{"compound": "Li3TlN", "space_group": "P3m1", "method": "r2SCAN+rVV10", "calculated band gap [eV]": 0.00}
{"compound": "BaAg", "space_group": "Cmcm", "method": "DFT-PBE", "calculated band gap [eV]": 0.00}
{"compound": "SrPb2Cl6", "space_group": "P-62m", "method": "DFT-HSE06", "calculated band gap [eV]": 4.11}
{"compound": "Hg2HfCl6", "space_group": "C2/m", "method": "HSE06+D3", "calculated band gap [eV]": 3.30}
{"compound": "CsY(SeO3)2", "space_group": "Pa-3", "method": "DFT-r2SCAN", "calculated band gap [eV]": 4.62}
{"compound": "Cs2HgPdCl6", "space_group": "I4/mmm", "method": "DFT-HSE06", "calculated band gap [eV]": 2.90}
{"compound": "ordered MnSe0.75S0.25", "space_group": "R-3m", "method": "DFT-HSE06", "calculated band gap [eV]": 2.38}
{"compound": "Bi2TeI", "space_group": "R-3m", "method": "DFT-HSE06", "calculated band gap [eV]": 0.00}